| Formula | Symmetry | Case | Functional | Remark | Result |
|---|---|---|---|---|---|
| monoclinic Ta2WMo3C6 | Cm, No. 8 | +4.5% uniaxial strain along [001], other dimensions held | PBE | - | average nearest-neighbor distance 2.142 Å; shortest Mo–neighbor distance in the first coordination shell 2.026 Å; longest Mo bond length in the first coordination shell 2.554 Å |
| rhombohedral TiBi2AlO6 | R3, No. 146 | +2.25% shear strain between [11-20] and [0001] | PBEsol | - | average nearest-neighbor distance 2.002 Å; shortest Bi–neighbor distance in the first coordination shell 2.344 Å; longest Bi bond length in the first coordination shell 2.512 Å |
| hexagonal MgZnSe2 | P63mc, No. 186 | +3.6% biaxial strain in the (0001) plane, other dimensions held | LDA | - | average nearest-neighbor distance 2.498 Å; shortest Se–neighbor distance in the first coordination shell 2.449 Å; longest Se bond length in the first coordination shell 2.601 Å |
| orthorhombic HfSi2O6 | C222, No. 21 | +4.5% shear strain between [001] and [100] | PBE | - | average nearest-neighbor distance 1.664 Å; shortest Hf–neighbor distance in the first coordination shell 1.939 Å; longest Hf bond length in the first coordination shell 1.949 Å |
| PdSeO3 (palladium selenite) | - | sheet, +1.5% biaxial strain in its plane | PBEsol | - | average nearest-neighbor distance 1.788 Å; thickness between the outermost atoms 3.883 Å; shortest Pd–neighbor distance in the first coordination shell 2.011 Å; longest Pd bond length in the first coordination shell 2.011 Å |
| YGaAlN3 | Cm | +1.5% shear strain between [001] and [100] | PBEsol | - | average nearest-neighbor distance 1.965 Å; shortest Al–neighbor distance in the first coordination shell 1.886 Å; longest Al bond length in the first coordination shell 1.938 Å |
| Rb6AuCuO2 | P-6m2 | +3.6% biaxial strain in the (0001) plane, other dimensions held | PBEsol | - | average nearest-neighbor distance 2.907 Å; shortest Cu–neighbor distance in the first coordination shell 3.883 Å; longest Cu bond length in the first coordination shell 4.795 Å |
| monoclinic Sb4S2TeSeI4 | Pm, No. 6 | +3.6% shear strain between [010] and [100] | PBE+D3(BJ) | - | average nearest-neighbor distance 2.782 Å; shortest S–neighbor distance in the first coordination shell 2.499 Å; longest S bond length in the first coordination shell 2.743 Å |
| monoclinic TaNbC2 | Cm, No. 8 | on the lattice of TaNbN2 | PBE | - | average nearest-neighbor distance 2.201 Å; average distance from the C site to its 6 nearest neighbors 2.214 Å |
| rhombohedral ZnTiCO | R3m, No. 160 | +1.5% biaxial strain in the (10-10) plane, other dimensions held | PBE | - | average nearest-neighbor distance 1.934 Å; shortest O–neighbor distance in the first coordination shell 2.031 Å; longest O bond length in the first coordination shell 2.041 Å |
| orthorhombic Fe7Pt8Ni | Cmmm, No. 65 | -3% biaxial strain in the (001) plane, other dimensions held | PBEsol | - | average nearest-neighbor distance 2.588 Å; shortest Pt–neighbor distance in the first coordination shell 2.585 Å; longest Pt bond length in the first coordination shell 2.683 Å |
| tetragonal Sr2TiSnO6 | I4/m, No. 87 | +3% uniaxial strain along [001], other dimensions held | PBE | - | average nearest-neighbor distance 2.138 Å; shortest Ti–neighbor distance in the first coordination shell 1.976 Å; longest Ti bond length in the first coordination shell 2.044 Å |
| MoO3 (molybdenum(VI) oxide) | - | sheet, -2% biaxial strain in its plane | r2SCAN | doubtful | average nearest-neighbor distance 1.754 Å |
| AlTaSe4 | P2/m | on the lattice of GaTaSe4 | PBE+D3(BJ) | - | average nearest-neighbor distance 2.546 Å; average distance from the Al site to its 6 nearest neighbors 2.576 Å |
| MoSSe | - | sheet | PBE | - | average nearest-neighbor distance 2.459 Å; thickness between the outermost atoms 3.234 Å; a 3.251 Å; average distance from the Mo site to its 6 nearest neighbors 2.478 Å |
| rhombohedral ScNiO3 | R3, No. 146 | on the lattice of GaNiO3 | PBEsol | doubtful | average nearest-neighbor distance 1.904 Å; average distance from the Sc site to its 6 nearest neighbors 2.065 Å |